formula  system  functional  remark  net Rh atom uptake per ALD cycle at 400 °C [atoms/nm²]
thermal ALD cycle RhH(PF3)4 / purge / (CH3)2NNH2 / purge for Rh on Rh(111)  doses: 10 Pa for 2 s then 100 Pa for 10 s, with 5 s purges  a mean-field microkinetic model on r²SCAN+rVV10//rev-vdW-DF2 (worse than guessing on published processes)  this model missed its lab check; the slab's lower magnetic state isn't used; no growth of Rh, with solid Rh2P favoured; that may be false, as this functional puts deposition too far uphill; the precursor alone deposits more if its residues can form a compound; not yet steady; a gap in growth may be false, as a full layer can jam in the model  0.085